Computed values

Compound, Symmetry, Case, Theory, Result
La₆XeO₁₂, "R3̄, rhombohedral", -, r²SCAN+rVV10, V/N 16.4 A^3/atom
Al₃SbTe₂, "P3m1, trigonal", -, r²SCAN+rVV10, computed energy gap 0.95 eV
TiTa₅Re₁₀N₂₄, "C2, monoclinic", -, r2SCAN, V/N 11.0 A^3/atom
Sr3SnSe2S2, Cm, -, r²SCAN+rVV10, formation energy -1.94 eV per atom
Bi3SbS6, P21/m, -, r²SCAN+D4, hydrogenic donor ionization energy E_D 0.4 meV; a_B* of a hydrogen-like donor 152.3 Å; ε_static (point-charge screening) 110.2
KNi4As2, R-3m, -, r2SCAN, V/N 16.4 A^3/atom
YInTe₂, "R3̄m, rhombohedral", -, r²SCAN+rVV10, V/N 33.2 A^3/atom
Li8Cd4InSn2SbTe16, P-4, interstitial Ag, r²SCAN+rVV10, volume change on inserting one Ag atom 14.1 Å3; total magnetic moment of the cell with one extra Ag atom relative to the pristine cell 0.94 μ_B